Simulation summary

formula & space group & case & functional & remark & result \\
\hline
RbGaTe2 & Ama2 & - & PBEsol & - & electron effective mass 0.68 electron masses \\
AgC6F5 & Cmcm & - & DD-r2SCANH & - & computed band gap 5.71 eV \\
Ba2CoZnO2S2 & P3m1 & on the lattice of Sr2CoZnO2S2 & B3PW91 & - & computed band gap 2.90 eV \\
Zr10CrW & P-1 & - & r2SCAN & - & volume 21.5 Å³ per atom \\
Fe6AlGe & P-6m2 & in the ferromagnetic phase & PBEsol+SOC & - & computed band gap 0.00 eV \\
BaAg2Sn3 & P6/mmm & - & HSE06 & - & lowest optical phonon at the zone centre (negative if imaginary) 46.44 cm⁻¹ \\
CsMg3ZnPAs2 & Pmm2 & under biaxial strain of -1.5% in the (010) plane, other dimensions fixed & LDA & - & hole mass (harmonic mean over directions) 0.369 m_e \\
TiRh2Al5 & Cm & [001] axis strained uniaxially by -1.6% & PET-MAD-S 1.6 (machine-learned potential) & doubtful: it relaxed to a cell whose proportions differ from the given one's by over 8% & volume 15.0 Å³ per atom \\